Compound  Method  Remark  Result
crystalline Mo/a-HfO<sub>2</sub> interface, with 2 interfacial O atoms per nm²  r²SCAN  a learned potential made the glass  electrode work function (WF) after interface cleavage 4.983 eV; unrelaxed interfacial separation energy per unit area 2.638 J/m^2
MoB/3C-SiC(001) Schottky contact  r²SCAN  -  interfacial energy 1.36 J/m^2
YIr/Ge(110) Schottky contact  r2SCAN with HSE06 band edges  this method failed its lab check  n-type SBH 0.61 eV; p-type SBH 0.05 eV
WNi<sub>4</sub>/InAlP<sub>2</sub>(001) Schottky contact  r2SCAN with HSE06 band edges  this method failed its lab check  n-type SBH 1.08 eV; p-type SBH 1.15 eV
ZrSe<sub>2</sub>/ZrS<sub>2</sub> heterobilayer  r2SCAN+rVV10 with HSE06 band edges  this method failed a lab check: barrier for holes  valence band offset ΔE<sub>v</sub> (positive if lower in ZrSe<sub>2</sub>) -0.988 eV
orthorhombic BiGaO<sub>3</sub>(001) grown on cubic LaN(100)  r2SCAN+rVV10 with HSE06 band edges  -  valence band offset ΔE<sub>v</sub> (positive if lower in LaN) -1.15 eV; conduction band offset ΔE<sub>c</sub> (positive if lower in LaN) 1.14 eV
Sr3Nb on amorphous ZrO2  r2SCAN with HSE06 band edges  a learned potential made the glass; doubtful  p-type SBH 4.355 eV
cubic Rh(100) deposited on tetragonal AgTcO<sub>4</sub>(001)  r2SCAN+rVV10 with HSE06 band edges  this method failed a lab check: a barrier's change between two metals on one substrate  n-type SBH 0.22 eV; p-type SBH 2.29 eV